Computed values

Calculations on GaIn2Cd3P3Se3 [#8] with HSE yield a shortest P–X distance (X in the first shell) of 2.392 Å and a maximum distance from P to its first-shell neighbors of 2.576 Å. Calculations on IrNi5 [Cmmm] (-2.25% biaxial strain in the (010) plane) with SevenNet-l3i5 (machine-learned potential) yield a volume of 11.2 Å³ per atom.